Calculated properties

Compound & Case & Functional & Remark & Infrared intensity (per cell, field normal to the surface) [km/mol] \\
\hline
SiO$_2$(101) (α-cristobalite, 4.9 single silanols/nm²) & band of the Si-O stretch of OH bonded to Al and Si (one mode per cell) at the reacting site before the step Al-O-H* + HfCl4 → Al-O-HfCl3* + HCl (earlier: AlMe3 monomer binds at O-H and loses Me as CH4, then H2O replaces the grafted group's Me with OH, releasing CH4 (twice)), cell covering 1.6 square nanometres & r2SCAN+rVV10 & not checked against measurements; less sure, as it couples to atoms that were held & 7.9 \\